With HSE06, we obtain for ordered NiPSe₁.₅S₁.₅(1 1 2) (P1, triclinic) (top layer S (out of PS), then Se, Ni, P (out of PS) and Se, from the bulk band edges) a conduction band minimum below the vacuum level of 3.82 eV.